With PBEsol, we obtain for In substituting for Ti in rhombohedral BaTiO3 [R3m] (14.3% In) an a of 5.699 Å, a cell length c of 6.991 Å, an average nearest-neighbor distance at the 3-coordinate dopant site of 2.141 Å and a relative variation of the volume per atom of 1.969 %.
Calculations on CdZnTe2 [#156] with PBEsol yield an a of 4.424 Å and a cell length c of 7.329 Å.
With r2SCAN, we obtain for WMoC [I-4m2] an a of 4.297 Å and a cell length c of 7.995 Å.
Calculations on TiPtS2Se2 [#164] with rev-vdW-DF2 yield an a of 3.584 Å and a cell length c of 10.95 Å.
With PBE+D3(BJ), we obtain for BiSbS3 [Cm] an a of 6.835 Å, a b-axis lattice constant of 3.945 Å, a cell length c of 9.381 Å, a ρ of 5.778 g/cc, an avg. NN distance rNN of 2.734 Å and a mean separation ⟨d⟩ between sulfur and its 3 closest neighbors of 2.760 Å.
Calculations on Ni(Cu) in Li3Cu2O4 [#12] (16.7% Ni-doped) with PBE yield an a of 10.23 Å, a b-axis lattice constant of 2.764 Å, a cell length c of 7.271 Å, an average nearest-neighbor distance at the 4-coordinate dopant site of 1.874 Å and a relative variation of the volume per atom of -2.470 %.
With LDA, we obtain for Li(Na) in NaNCO [#160] (1 in every 8 substituted) an a of 3.432 Å, a cell length c of 14.85 Å, an average nearest-neighbor distance at the 6-coordinate dopant site of 2.227 Å and a relative variation of the volume per atom of -3.001 %.
With PBE+D3(BJ), we obtain for P(Te) (site 1 of 4) in TiPd2Te4Se2 [#156] (1 in every 16 substituted) an a of 3.848 Å, a cell length c of 15.98 Å, an average nearest-neighbor distance at the 3-coordinate dopant site of 2.407 Å and a relative variation of the volume per atom of -1.073 %.
Calculations on Si(Ga) in GaAlBi2 [#156] (doped with 11.1% silicon and biaxially strained by +2% in the (0001) plane) with PBEsol yield an a of 4.560 Å, a cell length c of 7.276 Å, an average nearest-neighbor distance at the 4-coordinate dopant site of 2.745 Å and a relative variation of the volume per atom of -0.190 %.
With r2SCAN, we obtain for Sb(S) (next to 4 Cd) in MgCd2S3 [#31] (16.7% Sb-doped) an a of 3.960 Å, a b-axis lattice constant of 12.62 Å, a cell length c of 6.127 Å, an average nearest-neighbor distance at the 4-coordinate dopant site of 2.815 Å and a relative variation of the volume per atom of 4.408 %.
With rVV10, we obtain for Pb(Sb) (site 2 of 2) in trigonal GeSb4Te7 (1 in every 16 substituted) an a of 4.372 Å, a cell length c of 23.99 Å, an average nearest-neighbor distance at the 6-coordinate dopant site of 3.235 Å and a relative variation of the volume per atom of -0.125 %.
Calculations on C(N) (next to 4 Nb and 2 Ta) in TaNbN2 [#25] (6.25% C-doped) with LDA yield an a of 2.847 Å, a b-axis lattice constant of 2.921 Å, a cell length c of 5.066 Å, an average nearest-neighbor distance at the 6-coordinate dopant site of 2.206 Å and a relative variation of the volume per atom of 0.270 %.
With PBE+D3(BJ), we obtain for InGaSe2 [#6] an a of 6.760 Å, a b-axis lattice constant of 3.896 Å, a cell length c of 16.36 Å, a ρ of 5.279 g/cc, an avg. NN distance rNN of 2.551 Å and a conventional unit cell angle β of 90.00 deg.
Calculations on Bi2Sb2S3Te3 [#8] with PBEsol yield an a of 19.90 Å, a b-axis lattice constant of 4.127 Å, a cell length c of 7.095 Å, a ρ of 6.588 g/cc, an avg. NN distance rNN of 2.798 Å and a conventional unit cell angle β of 99.30 deg.
Calculations on InGa2AlP4 [P-4m2] with PBEsol yield an a of 3.924 Å and a cell length c of 11.14 Å.
With PBE, we obtain for Ta2NbC3 [C2/m] an a of 5.484 Å, a b-axis lattice constant of 9.512 Å and a cell length c of 3.167 Å.
Calculations on B2 FeTi with PBEsol yield an a of 2.913 Å, a ρ of 6.969 g/cc, an avg. NN distance rNN of 2.523 Å and a mean separation ⟨d⟩ between iron and its 8 closest neighbors of 2.523 Å. In experiments on it, a = 2.975 Å (CsCl type) and the density is 6.5 g/cm³ (CsCl type).
Calculations on Se substituting for Cl in Mg2PCl [R3m] (under +1.2% of biaxial strain in the (0001) plane (on the ordered crystal's own axes), 1 in 7) with PBE yield an a of 4.302 Å, a cell length c of 20.04 Å, an average nearest-neighbor distance at the 4-coordinate dopant site of 2.621 Å and a relative variation of the volume per atom of 1.819 %.
With PBEsol, we obtain for Ge3C [#156] an a of 3.586 Å, a cell length c of 6.130 Å, a ρ of 5.594 g/cc, an avg. NN distance rNN of 2.127 Å and a shortest interatomic contact of 2.009 Å.
Calculations on HfTaSe4 [C2/m] with PBE+D3(BJ) yield an a of 13.66 Å, a b-axis lattice constant of 3.561 Å, a cell length c of 6.197 Å, a ρ of 8.338 g/cc, an avg. NN distance rNN of 2.613 Å and a conventional unit cell angle β of 116.8 deg.
Calculations on Co2NiCu3 [#164] with PBE yield an a of 2.513 Å and a cell length c of 12.52 Å.
With PBE+D3(BJ), we obtain for Sn(Sb) (site 1 of 3) in BiSb3Se4Te2 [#1] (1 in every 9 substituted) an a of 4.120 Å, a b-axis lattice constant of 7.168 Å, a cell length c of 9.914 Å, an average nearest-neighbor distance at the 3-coordinate dopant site of 2.821 Å and a relative variation of the volume per atom of -0.620 %.
With PBEsol, we obtain for B substituting for N (next to 6 Zr) in Zr2NbN3 [P-3m1] (1 in 12) an a of 3.200 Å, a cell length c of 7.792 Å, an average nearest-neighbor distance at the 6-coordinate dopant site of 2.297 Å and a relative variation of the volume per atom of 1.606 %.
With PBE, we obtain for P substituting for C (next to 3 Nb and 1 Si) in NbSiC2 [R3m] (1 in 14) an a of 3.211 Å, a cell length c of 17.09 Å, an average nearest-neighbor distance at the 4-coordinate dopant site of 2.376 Å and a relative variation of the volume per atom of 2.632 %.